La$_2$CoPtC (P4/mmm)
functional: r²SCAN+rVV10
volume: 20.0 Å³/atom

LuIrAl (P-62m)
functional: GGA-PBEsol
volume: 18.0 Å³/atom